Q: What does DFT-r2SCAN give for the (21-31) surface of β-V2N (P-31m)?
A: The work function is 3.8 eV.

Q: What does DFT-r2SCAN give for the (10-10) facet of YbMn<sub>2</sub>Sb<sub>2</sub> (P-3m1)?
A: The work function is 3.2 eV.

Q: What does DFT-r2SCAN give for the (221) facet of W<sub>2</sub>OsB<sub>2</sub> (Pnnm)?
A: The work function is 5.0 eV.

Task: estimate the DFT-r2SCAN result for the (210) facet of B2 nickel beryllide (nonmagnetic calculation).
Answer: work function 4.7 eV

Q: What does DFT-r2SCAN give for the (021) facet of Sc<sub>3</sub>Se (Pnma)?
A: The work function is 3.2 eV.

Task: estimate the r²SCAN+rVV10 result for the (01-15) facet of Ba<sub>4</sub>O<sub>3</sub> (R-3m).
Answer: work function 2.6 eV

Task: estimate the DFT-r2SCAN result for the (10-12) facet of ruthenium trioxide (P6<sub>3</sub>22).
Answer: work function 6.6 eV

Task: estimate the DFT-r2SCAN result for the (213) facet of Rh<sub>2</sub>HfGa (I4/mmm).
Answer: work function 4.3 eV

Task: estimate the DFT-r2SCAN result for the (101) surface of La2Y3Pt4 (P21/c).
Answer: work function 3.0 eV

Q: What does r²SCAN+rVV10 give for the (133) surface of CuAu6Al2 (Fmmm)?
A: The work function is 5.0 eV.

Task: estimate the DFT-r2SCAN result for the (001) surface of Mo4Cr3 (I4/mmm) (no spin).
Answer: work function 3.8 eV

Q: What does DFT-PBEsol give for the (105) facet of PrNb<sub>2</sub>Ir<sub>2</sub> (I4/mmm)?
A: The work function is 3.6 eV.

Q: What does DFT-r2SCAN give for the (120) facet of Ta<sub>4</sub>Ga<sub>2</sub>C (Pbam)?
A: The work function is 4.4 eV.

Task: estimate the r²SCAN+rVV10 result for the (01-11) facet of GaGeSb (P-3m1).
Answer: work function 5.0 eV

Q: What does r²SCAN+rVV10 give for the (103) facet of La<sub>5</sub>Sb<sub>4</sub>Te (Immm)?
A: The work function is 3.4 eV.

Q: What does DFT-r2SCAN give for the (10-2) facet of Mg<sub>4</sub>In<sub>5</sub>Ga (P-1)?
A: The work function is 3.8 eV.

Q: What does DFT-r2SCAN give for the (100) facet of SrPt<sub>5</sub>Si<sub>2</sub> (Immm)?
A: The work function is 4.3 eV.

Task: estimate the DFT-PBEsol result for the (11-20) facet of hexagonal Ni<sub>3</sub>Sn (nonmagnetic calculation).
Answer: work function 4.4 eV

Q: What does DFT-r2SCAN give for the (201) surface of Gd2Pt2Cd (P4/mbm)?
A: The work function is 3.3 eV.

Q: What does DFT-PBEsol give for the (10-14) surface of TaNbC2 (R-3m)?
A: The work function is 3.8 eV.

Task: estimate the DFT-r2SCAN result for the (11-1) facet of Pd<sub>16</sub>B<sub>3</sub> (C2/c).
Answer: work function 4.8 eV

Q: What does DFT-r2SCAN give for the (110) facet of ScZrN<sub>2</sub> (P4/mmm)?
A: The work function is 2.0 eV.

Experimentally, Fe2B (I4/mcm) has a work function of 3.3 eV.
Task: estimate the DFT-r2SCAN result for the (101) facet of tetragonal diiron boride (I4/mcm).
Answer: work function 4.1 eV

Q: What does r²SCAN+rVV10 give for the (101) facet of Hf<sub>3</sub>Ge (P4<sub>2</sub>/n)?
A: The work function is 3.8 eV.

Task: estimate the DFT-r2SCAN result for the (11-21) facet of Cu<sub>2</sub>AgSn (P6<sub>3</sub>/mmc).
Answer: work function 4.5 eV

Task: estimate the r²SCAN+rVV10 result for the (31-1) surface of TiTaMo (C2/m).
Answer: work function 3.8 eV

Task: estimate the DFT-r2SCAN result for the (010) facet of Sc<sub>2</sub>Ir<sub>3</sub>Al (Cmmm).
Answer: work function 4.2 eV

Task: estimate the DFT-r2SCAN result for the (001) facet of Pd<sub>5</sub>PbSe<sub>2</sub> (I4/mmm).
Answer: work function 4.9 eV

Q: What does DFT-r2SCAN give for the (103) facet of Nb<sub>3</sub>C<sub>2</sub> (Fddd)?
A: The work function is 3.8 eV.

In experiments on ZrN (Fm-3m), the work function is 3.9 eV.
Task: estimate the DFT-r2SCAN result for the (10-12) facet of zirconium nitride (P6<sub>3</sub>/mmc).
Answer: work function 3.5 eV

Q: What does DFT-PBEsol give for the (10-11) facet of Hf<sub>3</sub>Ta<sub>2</sub>Ge<sub>3</sub> (P6<sub>3</sub>/mcm)?
A: The work function is 3.9 eV.

Q: What does r²SCAN+rVV10 give for the (01-15) facet of Ho<sub>4</sub>Se<sub>3</sub> (R-3m)?
A: The work function is 3.0 eV.